Simulation summary

With HSE06 on r2SCAN geometries, we obtain for a Zn atom (bonded to 4 O; 3.79 Å from the defect) at an O vacancy (charge +2; the missing O was bonded to 1 In and 2 Zn; nearest metals In at 2.1 Å, Zn at 2.3 Å, Zn at 2.4 Å, Zn at 3.1 Å and Zn at 3.1 Å) in amorphous In-Zn oxide (In:Zn = 1:5) (remark: such values missed their lab check; a learned potential made the glass) a zinc-67 quadrupolar coupling C_Q of 33.7 MHz. Calculations on an O vacancy with added Cl near the interface of monoclinic HfO2(001) on amorphous SiO2 (0.7 Å into the monoclinic HfO2 from interface 1) with r2SCAN (remark: one site in one model; the defect moves or rebonds away from this site; the same calculation in HSE06 missed its lab check) yield a thermodynamic transition level ε(+1/0) referenced to the valence band maximum of monoclinic HfO2 of 4.40 eV. With TASK, we obtain for substitutional aluminum (Al_Hf) near the interface in an amorphous HfO2-on-Al2O3 stack, both layers amorphous (distance to interface 2 = 1.1 Å, in a-HfO2, O coordination number 6) (remark: one site in one model; shallow levels aren't counted) a thermodynamically stable charge state with EF at the valence band maximum of amorphous HfO2 of 0.00 e and a stable charge state with the Fermi level at the conduction band minimum of a-HfO2 of -1 e. Calculations on gaseous As(O)H (name: hydridooxoarsenic) with binary-encounter-Bethe (BEB) theory on G0W0 levels//ωB97X-D3(BJ) (remark: this method missed its lab check) yield a maximum total electron ionization cross section σ_max of 5.70 Å². With HSE06 on r2SCAN geometries, we obtain for an In atom (bonded to 6 O; 3.82 Å from the defect) at an O vacancy holding two H (charge +2; as one H on metal and a hydroxyl; the missing O was bonded to 2 In and 1 Zn; nearest metals Zn at 1.9 Å, In at 2.3 Å, In at 2.5 Å, Zn at 2.7 Å and In at 3.4 Å) in amorphous ternary oxide containing indium and zinc in a mole ratio of 5 to 1 (remark: such values missed their lab check, which had only other elements; a learned potential made the glass) a ¹¹⁵In NMR quadrupolar coupling parameter C_Q of -119 MHz. Calculations on the reaction cyclo[CH2CH2CH2CHCHCH]* → chd* + H* on Si/Ti-terminated Ti5Si3(0001) (chd: 1,3-cyclohexadiene) with harmonic transition-state theory on RPBE//rev-vdW-DF2 (remark: the program warned about an electronic state) yield a decadic logarithm of the forward rate coefficient in s⁻¹ at 200 °C of 4.4, a decadic logarithm of the forward rate coefficient in s⁻¹ at 300 °C of 5.8, a decadic logarithm of the forward rate coefficient in s⁻¹ at 400 °C of 6.8 and a 300 °C reverse rate constant per site at unit coverages, log10(k/s⁻¹) of -0.9. Calculations on Br_Se in orthorhombic Sb2Se3 (Wyckoff 4c, CN = 3 (Sb), d_avg = 2.76 Å, μi = μi(elemental phase)) with HSE06 (remark: a lower state may be missing; not checked against measurements) yield a defect formation energy at mid-gap of -0.35 eV, a q minimizing the formation energy E_f(q) at EF = Eg/2 above the VBM of 1 e, a formation energy in the +1 charge state with the Fermi level at the valence band maximum of -1.08 eV and a formation energy in the -1 charge state with the Fermi level at the valence band maximum of 1.43 eV. Calculations on the aqueous [Bi(H3SiO4)(OH)(H2O)5]⁺ ion (distorted pentagonal bipyramidal, singlet, ligand bound by 1 O, protonated at O ×3; ligand, in any protonation state: silicate) with ωB97M-V/SMD//B3LYP-D4 with no outer waters yield a highest occupied molecular orbital (HOMO) energy of -10.262 eV, a LUMO eigenvalue (state may have diffuse character) of 0.514 eV, a continuum solvation free energy ΔG_solv of -386.5 kJ mol⁻¹ and a dipole moment about the center of mass of 12.46 D. Calculations on B at the Cu/rock-salt TaN coincidence interface (Cu(111) ∥ TaN(111), Ta-terminated) (areal solute density 1/0.72 nm⁻², commensurate 13:9 surface cells, θ = 13.9°, ε(TaN) = -2.3%, -2.3%) with r2SCAN (remark: not checked against measurements; an idealized interface, with no sites tried inside the TaN; the partner has distorted; the conductor would break within itself first) yield a free-surface segregation energy (interstitial, bulk Cu reference, solute on the Cu fracture face, negative = binding) of -0.34 eV. Calculations on the reaction Si-O + NH3 → Si-NH2 + H-O of one molecule with one Si-O bond in BSG dielectric containing four boron atoms per 15 silicon atoms (represented by Si30B8O72) (attack on Si bonded to 4 O, cleaving one typical 1.61 Å bond to O that bridges 2 Si at 144°) with PBE0-D3(BJ) on r2SCAN+rVV10 geometries (remark: the same calculation in r2SCAN+rVV10 missed its lab check on reaction energies; the glass is a bond-switching model) yield an energy change on reaction, starting from the free gas and the gas-free glass (negative when favoured) of 0.81 eV. With DD-r2SCAN, we obtain for N_i in monoclinic O2Zr (P2_1/c, no. 14) (spin magnetic moments of 1 and 0 μB in charge states +4 and +3, respectively, metastable in charge state +3) (remark: one charge is never the lowest (negative U)) a mass-weighted lattice relaxation ΔQ between the +4 and +3 charge states of 2.17 amu^½ Å and a largest single-atom relaxation between charge states +4 and +3 of 0.26 Å. With HSE06 at r2SCAN's lattice, we obtain for a N_i-H_i pair in wurtzite AlN (P6_3mc, no. 186) (charge +1, C1 symmetry, local vibrational mode: the 3rd highest of 4, mainly a stretch of N-N) a harmonic vibrational frequency of 1332 cm^-1.